We ran GGA-PBEsol on CaZn3O4 (space group P-43m, No. 215) and found that its enthalpy of formation is -1.79 eV atom⁻¹.